SnHf3Se2S6, neutral antisite Se on the S sublattice (next to 2 Hf and 1 Sn) in a sheet, 36-atom cell / DFT (PBEsol) / valence band maximum below the vacuum level 6.17 eV
GaScN2(11-20) in No. 156, 5.1 Å film / DFT (PBE) / valence band maximum below the vacuum level 4.40 eV
SnGeS2 in Pmc21, sheet, 1 layer / rev-vdW-DF2 (remark: doubtful) / valence band maximum below the vacuum level 4.83 eV
cubic K2SiF6(110), 8.8 Å film / r2SCAN meta-GGA / valence band maximum below the vacuum level 8.79 eV
4H-ZnS in P63mc, (11-20) surface, 3.8 Å film / DFT-LDA / valence band maximum below the vacuum level 6.24 eV; vs measured: ZnS (phase not stated): ionisation energy = 7.5 eV (photothreshold)
SnSiO4 in P-421m, (100) surface, 4.5 Å film / DFT (PBE) / valence band maximum below the vacuum level 7.92 eV
alpha-quartz SiO2(0001), 12.9 Å film / DFT (PBEsol) / valence band maximum below the vacuum level 8.40 eV; vs measured: SiO2 (amorphous): ionisation energy = 9.4 eV
In4GaAs5 in R3m, (11-20) surface, 8.5 Å film / r2SCAN meta-GGA / valence band maximum below the vacuum level 5.16 eV
HgCdS2(100) in No. 31, 8.5 Å film / r2SCAN meta-GGA / valence band maximum below the vacuum level 6.14 eV
NaSbO2 in C2/c, (001) surface, 10.9 Å film / HSE06@PBE / valence band maximum below the vacuum level 5.46 eV
α-cristobalite GeO2(001) in No. 92, 9.0 Å film / DFT-LDA / valence band maximum below the vacuum level 8.25 eV
In2GaAlO6 in R-3, (11-20) surface, 10.5 Å film / DFT (PBE) / valence band maximum below the vacuum level 6.67 eV